Q: What does r²SCAN+rVV10//rev-vdW-DF2 give for the F-transfer step from adsorbed Mo(C2H5)F2 to the Mo(110) surface, Mo(C2H5)F2* → Mo(C2H5)F* + F* (remark: the same calculation in rev-vdW-DF2 missed its lab check; the saddle has no imaginary mode on a rigid slab)?
A: The activation barrier from the adsorbed reactant is 0.44 eV.

Task: estimate the optB88-vdW//rev-vdW-DF2 result for dissociation of adsorbed SiBr2I into SiBr2* and I* on Si-terminated C54 TiSi2(111) (remark: the same calculation in rev-vdW-DF2 missed its lab check).
Answer: activation barrier from the adsorbed reactant 0.08 eV

Task: estimate the r²SCAN+rVV10//rev-vdW-DF2 result for Mo(CO)4(ads) → Mo(CO)3(ads) + CO(ads) on Mo5Si3(110) with Si termination (remark: the same calculation in rev-vdW-DF2 missed its lab check).
Answer: activation barrier from the adsorbed reactant 0.09 eV

Q: What does optB88-vdW//rev-vdW-DF2 give for dissociation of surface-bound cyclo[C(CHCH3)CHCHCHCH] into cyclo[C(CHCH2)CHCHCHCH]* and H* on RuAl(100) terminated by Al (remark: the same calculation in rev-vdW-DF2 missed its lab check)?
A: The activation barrier from the adsorbed reactant is 1.27 eV and the energy of the transition state relative to the gas-phase reactant is -1.40 eV.

Task: estimate the r²SCAN+rVV10//rev-vdW-DF2 result for SiF2N(CH3)2* → N(CH3)2* + SiF2* over Ni-terminated δ-Ni2Si (100) (b < a < c) (remark: the same calculation in rev-vdW-DF2 missed its lab check).
Answer: activation barrier from the adsorbed reactant 1.39 eV

Task: estimate the rev-vdW-DF2 result for CH3C(CH2)CH2(ads) → CH3C(CH)CH2(ads) + H(ads) on IrAl(110) with mixed Al/Ir termination (remark: this method missed its lab check).
Answer: activation barrier from the adsorbed reactant 0.71 eV

Task: estimate the rev-vdW-DF2 result for the reaction CNC(CH3)NC* → CNC(CH2)NC* + H* on Rh(111) precovered with 9.9 O per nm² (1.01 nm² cell) (remark: this method missed its lab check on clean surfaces' barriers; the layer rearranges into a higher form than its reference, and a lower one may exist; the search may have missed a lower arrangement of the layer).
Answer: activation barrier from the adsorbed reactant 2.28 eV, reverse activation barrier from the separately adsorbed products 1.09 eV and energy of the transition state less that on the clean surface, both relative to the gas 2.51 eV

Task: estimate the optB88-vdW//rev-vdW-DF2 result for SiH3Cl_ads → SiH2Cl_ads + H_ads on silicon-terminated CoSi2(111) (remark: the same calculation in rev-vdW-DF2 missed its lab check; DFT didn't follow the whole path).
Answer: activation barrier from the adsorbed reactant 0.39 eV and energy of the transition state relative to the gas-phase reactant 0.02 eV

Q: What does RPBE//rev-vdW-DF2 give for the reaction Mo((CH3)3CNH)(NH2)* → Mo((CH3)3CNH)(NH)* + H* on Mo/N-terminated β-Mo2N(001) (remark: the program warned about an electronic state)?
A: The activation barrier from the adsorbed reactant is 1.30 eV.

Task: estimate the optB88-vdW//rev-vdW-DF2 result for the reaction Ru(chd)(CO)2* → Ru(chd)(CO)* + CO* on Ru(0001) (chd: 1,3-cyclohexadiene) (remark: the same calculation in rev-vdW-DF2 missed its lab check).
Answer: activation barrier from the adsorbed reactant 0.23 eV

Task: estimate the RPBE//rev-vdW-DF2 result for CHCC(C)CHCHC* → CHCCCHCHC* + C* on Ir(211) (remark: a much lower path may exist).
Answer: activation barrier from the adsorbed reactant 1.89 eV

Task: estimate the r²SCAN+rVV10//rev-vdW-DF2 result for the reaction Al(CH3CH(CH2)CH3)2Cl* → Al(CH3CH(CH2)CH3)2* + Cl* on Al-terminated θ-CuAl2(001) (remark: the same calculation in rev-vdW-DF2 missed its lab check).
Answer: activation barrier from the adsorbed reactant 0.47 eV and energy of the transition state relative to the gas-phase reactant -1.21 eV

Q: What does RPBE//rev-vdW-DF2 give for chlorine transfer from cyclo[CH(SiCl3)CHCHCHCH]* to the Sc/Si-terminated ScSi(010) surface (forming cyclo[CH(SiCl2)CHCHCHCH]* + Cl*, axes c < a < b)?
A: The activation barrier from the adsorbed reactant is 0.25 eV and the energy of the transition state relative to the gas-phase reactant is -0.02 eV.

Q: What does rev-vdW-DF2 give for the surface reaction SiHOH_ads → SiOH_ads + H_ads on tetragonal MoSi2(110) terminated by both Mo and Si atoms (remark: this method missed its lab check)?
A: The activation barrier from the adsorbed reactant is 0.67 eV.

Task: estimate the rev-vdW-DF2 result for the reaction CHCHCHC* → CCHCHC* + H* on Co(0001) (remark: this method missed its lab check).
Answer: activation barrier from the adsorbed reactant 0.42 eV

Q: What does RPBE//rev-vdW-DF2 give for Al(CH2CHCH2)Cl(ads) → Al(CH2CHCH2)(ads) + Cl(ads) on CoAl(110) with mixed Al/Co termination?
A: The activation barrier from the adsorbed reactant is 0.51 eV.

Task: estimate the rev-vdW-DF2 result for CH2NH_ads → CHNH_ads + H_ads on silicon-terminated NbSi2(10-12) (remark: this method missed its lab check).
Answer: activation barrier from the adsorbed reactant 0.65 eV and energy of the transition state relative to the gas-phase reactant -1.27 eV

Task: estimate the optB88-vdW//rev-vdW-DF2 result for the reaction SiHN(CH3)2* → N(CH3)2* + SiH* on Ru/Si-terminated CsCl-type RuSi(110) (remark: the same calculation in rev-vdW-DF2 missed its lab check).
Answer: activation barrier from the adsorbed reactant 1.07 eV

Task: estimate the rev-vdW-DF2 result for the reaction Ti(N(CH3)2)2NCl* → Ti(N(CH3)2)2N* + Cl* on N/Ti-terminated TiN(100) (remark: this method missed its lab check).
Answer: activation barrier from the adsorbed reactant 0.86 eV

Q: What does RPBE//rev-vdW-DF2 give for the reaction SiICH3* → SiCH3* + I* on Si-terminated tetragonal WSi2(112) (remark: the saddle is mainly another motion than the bond's breaking)?
A: The activation barrier from the adsorbed reactant is 0.15 eV.

Task: estimate the rev-vdW-DF2 result for SiH3SiH* → SiH3* + SiH* over the Si-terminated (011) facet of RhSi (MnP-type structure, b < a < c) (remark: this method missed its lab check).
Answer: activation barrier from the adsorbed reactant 0.59 eV

Q: What does r²SCAN+rVV10//rev-vdW-DF2 give for the H-transfer step from adsorbed CHNH to the Ni(111) surface, CHNH* → HCN* + H* (remark: the same calculation in rev-vdW-DF2 missed its lab check)?
A: The activation barrier from the adsorbed reactant is 1.24 eV.

Q: What does r²SCAN+rVV10//rev-vdW-DF2 give for the reaction Ni(CH2CHCH2)* → Ni* + CH2CHCH2* on Al/Ni-terminated NiAl(110) (remark: the same calculation in rev-vdW-DF2 missed its lab check)?
A: The activation barrier from the adsorbed reactant is 1.35 eV.

Q: What does rev-vdW-DF2 give for the decomposition of adsorbed SiCl2OCH(CH2N(CH3)2)(CH3) to adsorbed dmap and adsorbed SiCl2 on the Ni/Si-terminated (111) surface of NiSi (dmap: 1-dimethylamino-2-propoxide) (remark: this method missed its lab check)?
A: The activation barrier from the adsorbed reactant is 0.43 eV.

Q: What does RPBE//rev-vdW-DF2 give for the reaction ZrBr4* → ZrBr3* + Br* on Si-terminated ZrSi2(021) (axes c < a < b)?
A: The activation barrier from the adsorbed reactant is 0.18 eV and the energy of the transition state relative to the gas-phase reactant is 0.13 eV.

Q: What does rev-vdW-DF2 give for hydrogen transfer from adsorbed SiHBr2 to the Si-terminated TiSi(210) surface (b < c < a setting) to form adsorbed SiBr2 (remark: this method missed its lab check)?
A: The activation barrier from the adsorbed reactant is 0.61 eV.